Computed values

With r2SCAN + Landauer transport, we obtain for C interstitial at the asymmetric Σ27 (1 4̄ 1)/(1̄1 4̄ 5) grain boundary in bcc W (θ = 35.4°) (rank 26 among 77 sites, lowest MLIP energy first, solute density 0.78 nm⁻²) (remark: this method missed its lab check on pure metals' clean boundaries) a specific resistance added to the clean boundary's of 0.098 fΩ m², a specific resistance of 1.55 fΩ m², a mean electron reflection probability (incident from the (1 -4 1) grain) of 57.6 %, a mean electron reflection probability (incident from the (-11 -4 5) grain) of 56.5 % and a Landauer conductance per area of 0.3679 ×10¹⁵ S/m².
Calculations on Sc on the Hf site in HfO₂ (Pca2₁, #29) (charge +1, spin 1, about C1 symmetry, nucleus: Hf with 7 O at 2.09 to 2.22 Å, 2.14 Å from the atom with the most spin) with DD-PBE0 on HSE06 geometries (remark: a lower, rearranged state exists; the electron may be partly the host's own) yield a net spin on the atom (in its Voronoi cell) of -0.013 electrons.